Formula; Space group; measured; Method; Computed min. direct gap [eV]
Sr2CaF6; P-3m1, no. 164; -; DFT (LDA); 7.007
ZrO2; P42/nmc, no. 137; ZrO2 (tetragonal, P42/nmc): smallest direct gap = 5.87 eV (film, nanostructure, 5 nm layers in Al2O3 nanolaminate, Al2O3 absorption subtracted, optical transmission and reflection); BLYP; 4.157